| Formula | Space group | Theory | Electrons per atom (filled shells, Ta 5d) | Band centre from the Fermi level (filled shells, Ta 5d) [eV] | Electrons per atom (filled shells, Nb 4d) | Band centre from the Fermi level (filled shells, Nb 4d) [eV] | Electrons per atom (filled shells, Mo 4d) | Band centre from the Fermi level (filled shells, Mo 4d) [eV] |
|---|---|---|---|---|---|---|---|---|
| ordered Ta$_{0.5}$Nb$_{0.5}$Mo$_{7}$ | Cmmm | r2SCAN meta-GGA | 3.9 | -2.57 | 4.1 | -2.58 | 5.2 | -2.80 |